Computed values

| Compound | Space group | Case | Functional | Remark | Result |
|---|---|---|---|---|---|
| A-lanthanum(III) oxide | - | pair made of hafnium replacing lanthanum and hafnium replacing lanthanum, charge +1, spin 1/2, about C1 symmetry, nucleus: O with 1 Hf at 2.02 Å and 3 La at 2.46 to 2.72 Å, part of the defect, 2.02 Å from the atom with the most spin | r2SCAN on HSE06 geometries | this charge is never the stable one | eQV_zz/h at the ¹⁷O nucleus 0.92 MHz; site spin magnetisation (Voronoi-cell integration) 0.010 electrons |
| hafnium zirconate | Pc | pair made of tantalum replacing hafnium and aluminum replacing hafnium, polar orthorhombic phase, Hf and Zr in alternate (001) planes, charge -1, spin 1/2, about C1 symmetry, nucleus: O with 1 Ta at 2.11 Å, 2 Zr at 2.13 to 2.27 Å and 1 Hf at 2.27 Å, 2.11 Å from the atom with the most spin | r2SCAN on HSE06 geometries | - | eQV_zz/h at the ¹⁷O nucleus 0.91 MHz; site spin magnetisation (Voronoi-cell integration) 0.039 electrons |
| monoclinic hafnium dioxide | P2₁/c | pair made of zirconium replacing hafnium and carbon replacing oxygen, charge +1, spin 1/2, on the O site with 3 Hf at a mean 2.08 Å, about C1 symmetry, nucleus: O with 2 Hf at 2.04 to 2.13 Å and 1 Zr at 2.10 Å, 2.74 Å from the atom with the most spin | r2SCAN on HSE06 geometries | - | eQV_zz/h at the ¹⁷O nucleus 0.46 MHz; site spin magnetisation (Voronoi-cell integration) 0.032 electrons |
| α-aluminium oxide | - | pair made of yttrium replacing aluminum and carbon replacing oxygen, charge +3, spin 1/2, about C1 symmetry, nucleus: O with 4 Al at 1.84 to 1.96 Å, 2.52 Å from the atom with the most spin | DD-PBE0 on HSE06 geometries | the sign means little, as η is near 1 | eQV_zz/h at the ¹⁷O nucleus 2.15 MHz |
| anatase (titanium(IV) oxide) | - | cobalt replacing titanium, charge +2, spin 3/2, about C1 symmetry, nucleus: O with 1 Co at 1.83 Å and 2 Ti at 2.16 to 2.32 Å, 1.83 Å from the atom with the most spin | r2SCAN on HSE06 geometries | a lower, rearranged state exists | eQV_zz/h at the ¹⁷O nucleus -9.76 MHz; site spin magnetisation (Voronoi-cell integration) 0.736 electrons |
| monoclinic zirconium oxide | - | pair made of titanium replacing zirconium and fluorine replacing oxygen, charge -1, spin 1, on the O site with 3 Zr at a mean 2.09 Å, about C1 symmetry, nucleus: O with 3 Zr at 2.11 to 2.22 Å and 1 Ti at 2.18 Å, 2.18 Å from the atom with the most spin | r2SCAN on HSE06 geometries | - | eQV_zz/h at the ¹⁷O nucleus 0.48 MHz; site spin magnetisation (Voronoi-cell integration) 0.044 electrons |
| hafnon (hafnium(IV) silicate) | - | scandium replacing hafnium, charge 0, spin 1/2, about C1 symmetry, nucleus: O with 1 Si at 1.63 Å, 1 Sc at 2.17 Å and 1 Hf at 2.20 Å, 2.62 Å from the atom with the most spin | PBEsol on HSE06 geometries | a lower, rearranged state exists; the sign means little, as η is near 1 | eQV_zz/h at the ¹⁷O nucleus 2.79 MHz |
| α-quartz silicon(IV) oxide | - | pair made of sulfur replacing oxygen and germanium replacing silicon, charge +1, spin 1/2, about C1 symmetry, nucleus: O with 1 Si at 1.63 Å and 1 Ge at 1.72 Å, 3.0 Å from the atom with the most spin | r2SCAN on HSE06 geometries | - | eQV_zz/h at the ¹⁷O nucleus -6.27 MHz; site spin magnetisation (Voronoi-cell integration) 0.033 electrons |
| cubic Y2O3 | Ia-3 | F on O's site next to a vacancy of O, charge 0, spin 1/2, about C1 symmetry, nucleus: O with 4 Y at 2.21 to 2.29 Å, 4.4 Å from the atom with the most spin | r2SCAN on HSE06 geometries | the sign means little, as η is near 1 | eQV_zz/h at the ¹⁷O nucleus 1.14 MHz |
| beta-Ga2O3 | C2/m | Mg on Ga's site next to Mg on Ga's site, charge 0, spin 1, on the Ga site with 4 O at a mean 1.84 Å and the Ga site with 6 O at a mean 2.00 Å, about C1 symmetry, nucleus: O with 2 Ga at 1.90 to 2.05 Å and 1 Mg at 1.99 Å, 3.17 Å from the atom with the most spin | r2SCAN on HSE06 geometries | - | eQV_zz/h at the ¹⁷O nucleus -8.17 MHz; site spin magnetisation (Voronoi-cell integration) 0.617 electrons |
| wurtzite zinc monoxide | P6₃mc | pair made of the zinc vacancy and silver replacing zinc, charge -2, spin 1/2, about Cs symmetry, nucleus: O with 2 Zn at 1.89 Å and 1 Ag at 1.97 Å, 1.97 Å from the atom with the most spin | DD-PBE0 on HSE06 geometries | the sign means little, as η is near 1 | eQV_zz/h at the ¹⁷O nucleus 6.04 MHz |
| MgO | Fm-3m | Na on Mg's site next to a vacancy of O, charge 0, spin 1/2, about C4v symmetry, nucleus: O with 6 Mg at 2.09 to 2.13 Å, 2.09 Å from the atom with the most spin, mean of 4 alike | DD-PBE0 on HSE06 geometries | the sign means little, as η is near 1 | eQV_zz/h at the ¹⁷O nucleus -0.47 MHz |